Calculated properties

O vacancy near the interface of HfO₂/SiO₂ on the Si(001) substrate, 2.8 Å deep in a-HfO₂, measured from interface 3, the 2nd SiO₂/HfO₂ interface, 4-fold Hf-coordinated site
functional: DFT-r2SCAN
remark: one site in one model; the defect moves or rebonds away from this site; a lower structure may be missing; the same calculation in HSE06 missed its lab check
trap energy E_T − E_V for the +2/0 transition, referenced to the Si valence band: 0.47 eV